Simulation summary

Formula; Symmetry; Case; Theory; Remark; Result
rhombohedral Zr2CSe; R-3m; (11-20) facet, 6.9 Å film; PBEsol; -; specific surface energy 2.06 J/m2
tetragonal Hf5CN4; I4/m; neutral V_Hf (next to 2 C and 4 N), 30-atom cell; r2SCAN; -; DOS within ~0.4 eV of E_F 0.215 states/eV per atom
rhombohedral In2NSb; R3m; (11-20) facet, 7.8 Å film; PBEsol; -; work function φ 4.21 eV
cubic YScF6; Fm-3m; -; r2SCAN; doubtful; orientationally averaged effective hole mass (harmonic average) 4.005 mₑ